Within r2SCAN, an O atom (bonded to 1 In and 2 Ga at 1.83 to 2.14 Å) in amorphous InGaZnO4 (cooled at 270 K/ps) (defect-free, quenched sample 5) (remark: such values missed their lab check; a learned potential made the glass) is found to have an electric quadrupole coupling constant C_Q of the O-17 nucleus of 6.50 MHz and a quadrupolar asymmetry of 0.18.